Computed values

orthorhombic (Pca2_1) Hf0.5Zr0.5O2(001) ferroelectric capacitor with Ti-terminated TiN(111) electrodes at zero bias, 8 cation planes thick, ordered alloy, rock-salt TiN strained to fit the film, abrupt single-domain model, polarization counted from cubic fluorite, polarized from bottom to top, with one added H atom between cation planes 2 and 3 from the bottom, one per 79 Å², neutral cell by r2SCAN+rVV10 (remark: not checked against measurements; the defect may be spread over several sites; the film became distorted at an interface) -> raw formation energy of an added H atom with respect to H2 at 0 K 0.82 eV, net electrons gained by the bottom electrode's host atoms from the defect (QTAIM) -0.95, number of electrons donated by the defect to the top electrode's own atoms (Bader analysis) 0.01, Bader charge of the added H -0.61 e
polar Pca2_1 Hf0.5Zr0.5O2(001) slab between the (110) faces of two molybdenum electrodes shorted together, 8 cation planes, ordered alloy, strained bcc molybdenum electrodes, atomically sharp interfaces, single domain, cubic-fluorite-referenced polarization pointing from the bottom to the top electrode, one additional H atom between cation planes 3 and 4 from the bottom, areal density one per 79 Å², net charge zero by r2SCAN+rVV10 (remark: not checked against measurements) -> raw formation energy of an added H atom with respect to H2 at 0 K 1.22 eV, net electrons gained by the bottom electrode's host atoms from the defect (QTAIM) 0.16, number of electrons donated by the defect to the top electrode's own atoms (Bader analysis) 0.09, Bader charge of the added H 0.58 e